Calculated properties

At the r2SCAN+SOC level, holes in TmBi2O4Br in P4/mmm shows a maximum PF/τ at 300 K with a Seebeck coefficient of at least 100 μV/K in magnitude of 13 ×10¹⁰ W/(m K² s).
At the r2SCAN level, Hf2N2Se in P6_3/mmc shows a ΔEf of -1.9 eV atom⁻¹.
At the HSE06 level, YCd4O(BO3)3 in Cm shows an ion-clamped dielectric constant of 3.39, an optical refractive index of 1.84, an optical anisotropy Δn of 0.069, a normal-incidence reflectance below the band gap of 0.088 and an electronic contribution to the polarizability of 22.7 Å³ per formula unit.
At the r2SCAN level, LiAl(PO4)(OH) in P-1 shows a Li RMS displacement per axis at 298 K of 0.115 Å, an Al RMS displacement per axis at 298 K of 0.061 Å, a H RMS displacement per axis at 298 K of 0.137 Å, a P RMS displacement per axis at 298 K of 0.056 Å and an O RMS displacement per axis at 298 K of 0.075 Å.
At the r2SCAN level, KAgCO3 (potassium silver carbonate) in Ibca shows a u_rms(C) along a at 298 K of 0.108 Å, a √⟨u_b²⟩ of C at 298 K of 0.118 Å, a root-mean-square displacement of carbon along the c axis at 298 K of 0.100 Å, a u_rms(O) along a at 298 K of 0.133 Å, a √⟨u_b²⟩ of O at 298 K of 0.141 Å and a root-mean-square displacement of oxygen along the c axis at 298 K of 0.111 Å.
At the r2SCAN level, KSH (potassium hydrosulfide) in P2_1/m shows a frequency of the strongest IR mode of 138 cm-1, an intensity of the strongest infrared line of 84.8 km/mol, a total IR intensity of 238 km/mol and a highest polar longitudinal optical phonon frequency of 2647 cm-1.
According to HSE06+SOC, conduction-band electrons in ScInS2 in R-3m has a peak τ-scaled power factor σS²/τ at 300 K of 11 ×10¹⁰ W/(m K² s), a peak τ-scaled power factor σS²/τ at 600 K of 34 ×10¹⁰ W/(m K² s) and a peak τ-scaled power factor σS²/τ at 900 K of 61 ×10¹⁰ W/(m K² s).
According to r2SCAN+U, epsilon-ferric oxide (calculated at 300 K) has a wavenumber below which vibrational modes carry 50% of the heat current of 63 cm-1 and a wavenumber below which vibrational modes carry 90% of the heat current of 187 cm-1.
According to r2SCAN and HSE06, BaAlRuO6 in P312 has a highest polar longitudinal optical phonon frequency of 748 cm-1.
According to r2SCAN, BaPd2In3 in Cmcm has an a-axis resistivity at 300 K of 39 micro-ohm cm, an electrical resistivity along the b axis at 300 K of 40 micro-ohm cm and a ρc(300 K) of 48 micro-ohm cm.
According to r2SCAN+U, α-sodium cobalt oxide (calculated at 600 K) has a median vg of heat-carrying phonons along the direction of lowest κ of 2.7 km s⁻¹ and a median lifetime of heat-carrying phonons along the direction of lowest thermal conductivity of 6.5 ps.
At the r2SCAN level, Mg2ScCr3Se8 in R-3m (calculated at 300 K) shows a wavenumber below which vibrational modes carry 50% of the heat current of 42 cm-1 and a wavenumber below which vibrational modes carry 90% of the heat current of 98 cm-1.